When SiH₃SiH₂ adsorbed on Ni-terminated δ-Ni₂Si(100) (axes b < a < c) precovered with 5.7 CO per nm² (surface cell area 1.05 nm²) is calculated with rev-vdW-DF2 (remark: the layer rearranges into a higher form than its reference, and a lower one may exist), the shortest bond from adsorbate Si to surface Ni is 2.26 Å, the longest Si-H bond length within the adsorbate is 1.52 Å and the Si-Si bond length within the adsorbate is 2.66 Å.
We ran rev-vdW-DF2 on [CH3][N]1[Si]2[N]([CH3])[C]12[CH3] adsorbed on Ni(111) and found that its shortest bond from adsorbate Si to surface Ni is 2.19 Å, its longest C-N bond length within the adsorbate is 1.44 Å, its longest N-Si bond length within the adsorbate is 1.87 Å, its Si-C bond length within the adsorbate is 2.33 Å and its C-C bond length within the adsorbate is 1.49 Å.